Simulation summary

[r²SCAN with a full core hole] amorphous InGaZnO4 of low density (4.75 g/cm³), O atom (neighbours Zn at 2.03 Å (which has 5 O), In at 2.04 Å (4 O), In at 2.13 Å (5 O); 2.52 Å from the defect) at an O vacancy (charge +2; the missing O was bonded to 3 In; nearest metals In at 2.2 Å, In at 2.3 Å, In at 2.6 Å, Ga at 3.3 Å and Zn at 3.7 Å), 1 eV broadening, energy scale calibrated to ZnO's measured peak (remark: such values missed their lab check; a learned potential made the glass; includes a lasting rearrangement of the glass): oxygen K-edge XAS onset (0.25 Mb cross-section threshold) = 530.12 eV, center of mass of the O K-edge XAS spectrum between 528 and 548 eV = 538.15 eV, X-ray absorption peak energy E_p (O K edge, 1st of 6 peaks) = 530.5 eV, absorption peak position E_peak at the O K edge (peak 2 of 6) = 532.2 eV, O K-edge absorption peak energy (3rd of 6 peaks) = 533.8 eV, O K-edge NEXAFS peak position (4th of 6) = 536.3 eV